r2SCAN meta-GGA gives the (10-12) facet of trigonal LuLiTe2 (P-3m1, no. 164) a surface energy of 0.39 J/m2.

r2SCAN meta-GGA predicts that trigonal Zr2CN4 (P-3m1, no. 164) has a volume of 12.6 Å³/atom.

r2SCAN+U gives PbTi2O6 (C2/m) a shear modulus of 66 GPa and a Young's modulus of 173 GPa.

r2SCANh predicts that Ga23Sn6IrO48 (P1) has a volume of 11.5 Å³/atom.

r2SCAN meta-GGA gives ScGeS3 (R-3) an energy of formation of -1.23 eV/atom.

HSE06 hybrid DFT predicts that cubic KCsSi2 (P23, no. 195) has a calculated least direct gap of 1.69 eV.

r2SCAN+D4 gives trigonal Sb4Te (P-3m1, no. 164) a net moment of 0.00 μB/atom.

r2SCAN meta-GGA predicts that tetragonal Nb2TaO3 (P4/mmm, no. 123) has a net moment of 0.00 μB/atom.

r2SCAN meta-GGA gives tetragonal Pt5ScTe2 (I4/mmm, no. 139) a volume of 19.6 Å³/atom.

r2SCAN+rVV10 gives trigonal PtTe3 (P-3m1, no. 164) a shear modulus of 26 GPa and a Young's modulus of 67 GPa.

r2SCAN meta-GGA gives tetragonal Pt3Nb (I4/mmm, no. 139) a density of 18.01 g/cm³, a cohesive energy of 6.58 eV/atom and a states at Fermi level of 0.487 per eV per atom.

DFT (PBEsol) predicts that monoclinic Zr14O3N13 (Pm, no. 6) has an energy above competing phases of 67 meV/atom.

r2SCAN meta-GGA predicts that a neutral Zn vacancy in YIrZn (Pnma) has a change of the net moment by a vacancy of 0.00 μB.

r2SCAN+U+rVV10 gives tetragonal Ti3La2Rb2O10 (I4/mmm, no. 139) a bulk modulus of 113 GPa.

r2SCAN meta-GGA predicts that orthorhombic Cr2ScRbO8 (Pnma, no. 62) has a net moment of 0.00 μB/atom.

r2SCAN meta-GGA gives monoclinic Ir4Rh2Cr (C2/m, no. 12) a net moment of 0.00 μB/atom.

DFT-LDA gives trigonal Th5Y (P-3m1, no. 164) a volume of 29.6 Å³/atom.

r2SCAN meta-GGA predicts that VMnCo2 (Fm-3m) has an energy of formation of -0.21 eV/atom.

r2SCAN+rVV10 gives the (10-17) facet of rhombohedral ScKTe2 (R-3m, no. 166) a surface energy of 0.44 J/m2.

r2SCAN meta-GGA gives Be3BN3 (R3m) a density of 2.90 g/cm³, an energy above competing phases of 163 meV/atom and a cohesive energy of 5.65 eV/atom.

r2SCAN meta-GGA predicts that AlCrO3 (R3c) has an energy of formation of -2.85 eV/atom.

HSE06 hybrid DFT predicts that monoclinic Ga4Be3Si3B2N12 (Pc, no. 7) has a calculated least direct gap of 5.87 eV and a density of 4.59 g/cm³.

DFT (PBEsol) predicts that tetragonal Cd2Nd2Ba2H (I-4, no. 82) has a bulk modulus of 29 GPa.

the study of a defect (r2SCAN, along one configuration coordinate) predicts that the point defect Co(Ni) in rhombohedral AlNi2RbO6 (R-3, no. 148) has a room-temperature width of the acceptor's emission band of 0.32 eV and a defect's Huang-Rhys factor of 3.2.